First-principles data

Rb3K5Pd4S4Se4 (space group P1) by LDA (remark: doubtful: it includes the strain energy of another functional's geometry) -> formation energy -1.02 eV per atom
Ga3AlP3As (space group Pm) by r2SCAN -> formation energy -0.54 eV per atom
monoclinic ordered Sn0.75Ge0.25P (space group C2/m) by PET-OMat-S (machine-learned potential) (remark: doubtful: it includes the strain energy of another functional's geometry) -> formation energy 0.04 eV per atom
cubic MgScRhPd (space group F-43m) by r2SCAN -> formation energy -0.85 eV per atom
rhombohedral V6WO12 (space group R-3) by HSE06 (remark: doubtful: it includes the strain energy of another functional's geometry) -> formation energy -2.60 eV per atom
trigonal Na3InCl6 by r2SCAN -> formation energy -1.83 eV per atom
ZrV2O7 (space group Pa-3) by HSE06 -> formation energy -2.81 eV per atom
Mo4ReS9Te (space group Cm) by mBEEF (remark: doubtful: it includes the strain energy of another functional's geometry) -> formation energy -0.63 eV per atom
LaYNi7 (space group R3m) by PBEsol -> formation energy -0.34 eV per atom
hexagonal Sc4GaC2Sb (space group P-6m2) by MACE-MPA-0 (machine-learned potential) -> formation energy -0.68 eV per atom
SrGe2P2 (space group R-3m), sheet, 1 layer by rVV10 -> formation energy -0.36 eV per atom
orthorhombic LaLuTa2N4O2 (space group Fmm2) by r2SCAN -> formation energy -2.16 eV per atom